Mn2CoGa (F-43m) (+2.4% biaxial strain in the (111) plane) was studied in r2SCAN meta-GGA, where its density of states within about 0.2 eV of the Fermi level equals 0.410 states/eV per atom, its mean Fermi velocity equals 4.538 10⁵ m/s, its spin polarisation near the Fermi level equals 6.63 %, its largest spin moment on one atom equals 3.700 μB, its energy relative to the unstrained cell equals 14.91 meV/atom and its mean in-plane stress, positive in tension equals 7.457 GPa.

Within LDA+U, Ti8CO (Fm-3m) is found to have a density of states within about 0.4 eV of the Fermi level of 1.067 states/eV per atom.

SrMgZnN2 (I4mm) was studied in DFT (PBEsol), where its lowest optical phonon at the zone centre (negative if imaginary) equals -178.4 cm⁻¹.

Within r²SCAN+D4, BaLaCuS2Se (Cmcm) is found to have an electron effective mass of 0.71 m_e.

Within HSEsol, ZrPt2 (Immm) (on the lattice of NbPt2) is found to have a theoretical band gap of 0.00 eV.

Pb2TeI2 (R-3m) was studied in rVV10, where its hole mass (harmonic mean over directions) equals 0.370 m_e, its shear modulus (Hill average) equals 11.01 GPa, its Young's modulus (Hill average) equals 28.42 GPa, its elastic constant C11 equals 41.57 GPa and its elastic constant C12 equals 13.18 GPa.

Within PET-MAD-S 1.6 (machine-learned potential), CdHg3Te4 (R3m) is found to have a lowest optical phonon at the zone centre (negative if imaginary) of 10.71 cm⁻¹.

Sn2GeSi9 (P3m1) was studied in DFT-LDA (remark: without LO-TO splitting), where its highest zone-center phonon equals 480 cm-1.

PtAu5 (C2/m) (at a pressure of 12 GPa) was studied in WC, where its volume equals 16.1 Å³/atom.

In4GeS3 (I4/mmm) (under uniaxial strain of +2% in the [100] direction) was studied in DFT-LDA, where its density of states within about 0.2 eV of the Fermi level equals 0.255 states/eV per atom.

Within mTASK, VSeBr (P21/m) is found to have a magnetic moment of 0.67 μB/atom.

Experimentally, LuPO4 (I41/amd) at ambient pressure has a refractive index of 1.675 (at 589 nm, in the basal plane). zircon-type LuPO4 (I41/amd) (at 8 GPa) was studied in HSE06+BSE (remark: doubtful), where its binding energy of the lowest direct exciton equals 2.431 eV, its energy of the lowest bright exciton equals 6.013 eV and its refractive index at 589 nm with excitons equals 1.873.

Ni2Al (P-62m) was studied in N12, where its formation energy equals -0.46 eV/atom.

K2CaPbO4 (P2/m) was studied in DFT (PBEsol), where its lowest optical phonon at the zone centre (negative if imaginary) equals 83.30 cm⁻¹.

BaMg2Sb2O8 (R-3) was studied in DFT (PBEsol), where its lowest optical phonon at the zone centre (negative if imaginary) equals 43.19 cm⁻¹, its mean electronic relative permittivity equals 3.731, its long-wavelength refractive index (mean over directions) equals 1.931 and its birefringence (extraordinary less ordinary index) equals -0.038.

Within r2SCAN meta-GGA, ScTi (P-3m1) (2 + 2 superlattice) (remark: doubtful) is found to have a formation energy of 0.07 eV/atom.